Calculations on an isolated pair of neutral Hf and Tl atoms (lowest electronic state found, head-on collision, by centre-of-mass energy) with scalar-relativistic MP2 (remark: not checked against measurements; lacks spin-orbit coupling, which matters here; less sure, as one determinant describes the pair poorly) yield a distance of closest approach (at 30 eV) of 1.571 Å.